Calculated properties

Within r²SCAN+rVV10, a surface O atom (bonded to 3 Ti; accepting an H bond from F; 0.1 Å below the adsorbate-free surface's top heavy atom) beside reacted ClF3 (split into Cl (on Ti), 2 × F (on Ti) and HF (with H from the slab, with no bond to the surface)) on TiN(111) covered by 2/3 ML O + 1/3 ML OH, both on the N sites that continue the bulk lattice (coverage = 1.08/nm2) (remark: an idealized termination; other products may be lower) is found to have a minimum bond distance r_min(O–Ti) of 1.94 angstrom, a distance from O to its farthest bonded Ti neighbor of 2.06 angstrom and a H-to-acceptor distance in the hydrogen bond received from fluorine of 1.81 angstrom.